Calculations on W-site Sn in amorphous Ni₅₅W₄₅ (avg. over sites) with r2SCAN (remark: not checked against measurements; a learned potential made the glass; only 1 site gave a value; sites were chosen for an easy hop of the host's atom) yield an energy gained on bringing a W vacancy from far away to a neighbouring site of 0.69 eV and a vacancy-mediated migration barrier into an adjacent W vacancy of 0.20 eV. With PBEsol on r2SCAN geometries, we obtain for P on W's site in amorphous Ta40W35Si25 (mean over sites) (remark: not checked against measurements; a learned potential made the glass; only 1 site gave a value; sites were chosen for an easy hop of the host's atom) an energy gained on bringing a W vacancy from far away to a neighbouring site of 0.57 eV and a vacancy-mechanism activation energy referenced to W self-diffusion, ΔE_m − E_b with E_b positive for attraction of -1.60 eV. With RPBE on r2SCAN geometries, we obtain for W-site In in amorphous W₅₀Si₂₀N₃₀ (avg. over sites) (remark: not checked against measurements; a learned potential made the glass; only 1 site gave a value; sites were chosen for an easy hop of the host's atom) an energy gained on bringing a W vacancy from far away to a neighbouring site of 0.68 eV, a vacancy-mediated migration barrier into an adjacent W vacancy of 0.35 eV and a vacancy-mechanism activation energy referenced to W self-diffusion, ΔE_m − E_b with E_b positive for attraction of -2.42 eV. With RPBE on r2SCAN geometries, we obtain for P on W's site in amorphous W4N (mean over sites) (remark: not checked against measurements; a learned potential made the glass; sites were chosen for an easy hop of the host's atom) an energy gained on bringing a W vacancy from far away to a neighbouring site of 0.32 eV, a vacancy-mediated migration barrier into an adjacent W vacancy of 0.45 eV and a vacancy-mechanism activation energy referenced to W self-diffusion, ΔE_m − E_b with E_b positive for attraction of -0.67 eV. With r2SCAN, we obtain for K on W's site in amorphous W64B20N16 (mean over sites) (remark: not checked against measurements; a learned potential made the glass; only 1 site gave a value; sites were chosen for an easy hop of the host's atom) an energy gained on bringing a W vacancy from far away to a neighbouring site of 1.32 eV. With RPBE on r2SCAN geometries, we obtain for W-site B in amorphous W₅₀Si₂₀N₃₀ (avg. over sites) (remark: not checked against measurements; a learned potential made the glass; some hops don't start from their lowest state; some hops differ from the host atom's; only 2 sites gave a value; sites were chosen for an easy hop of the host's atom) an energy gained on bringing a W vacancy from far away to a neighbouring site of -0.10 eV and a vacancy-mechanism activation energy referenced to W self-diffusion, ΔE_m − E_b with E_b positive for attraction of 0.26 eV. Calculations on W-site Mg in amorphous W₆₄B₂₀N₁₆ (avg. over sites) with RPBE on r2SCAN geometries (remark: not checked against measurements; a learned potential made the glass; only 2 sites gave a value; sites were chosen for an easy hop of the host's atom) yield an energy gained on bringing a W vacancy from far away to a neighbouring site of 0.58 eV. With PBEsol on r2SCAN geometries, we obtain for W-site Pt in amorphous W₃₆Si₁₄N₅₀ (avg. over sites) (remark: not checked against measurements; a learned potential made the glass; only 1 site gave a value; sites were chosen for an easy hop of the host's atom) an energy gained on bringing a W vacancy from far away to a neighbouring site of 0.47 eV. Calculations on W-site Nb in amorphous W₄N (avg. over sites) with RPBE on r2SCAN geometries (remark: not checked against measurements; a learned potential made the glass; only 2 sites gave a value; sites were chosen for an easy hop of the host's atom) yield an energy gained on bringing a W vacancy from far away to a neighbouring site of 0.13 eV and a vacancy-mechanism activation energy referenced to W self-diffusion, ΔE_m − E_b with E_b positive for attraction of -0.71 eV. With PBEsol on r2SCAN geometries, we obtain for W-site Sn in amorphous W₅₀Si₂₀N₃₀ (avg. over sites) (remark: not checked against measurements; a learned potential made the glass; only 1 site gave a value; sites were chosen for an easy hop of the host's atom) an energy gained on bringing a W vacancy from far away to a neighbouring site of 0.59 eV, a vacancy-mediated migration barrier into an adjacent W vacancy of 0.62 eV and a vacancy-mechanism activation energy referenced to W self-diffusion, ΔE_m − E_b with E_b positive for attraction of -1.89 eV. With r2SCAN, we obtain for Zr on W's site in amorphous Ta40W35Si25 (mean over sites) (remark: not checked against measurements; a learned potential made the glass; only 1 site gave a value; sites were chosen for an easy hop of the host's atom) an energy gained on bringing a W vacancy from far away to a neighbouring site of -0.26 eV, a vacancy-mediated migration barrier into an adjacent W vacancy of 1.71 eV and a vacancy-mechanism activation energy referenced to W self-diffusion, ΔE_m − E_b with E_b positive for attraction of -0.81 eV. Calculations on W-site Ga in amorphous Ta₄₀W₃₅Si₂₅ (avg. over sites) with PBEsol on r2SCAN geometries (remark: not checked against measurements; a learned potential made the glass; only 1 site gave a value; sites were chosen for an easy hop of the host's atom) yield an energy gained on bringing a W vacancy from far away to a neighbouring site of 0.21 eV, a vacancy-mediated migration barrier into an adjacent W vacancy of 1.84 eV and a vacancy-mechanism activation energy referenced to W self-diffusion, ΔE_m − E_b with E_b positive for attraction of -1.11 eV.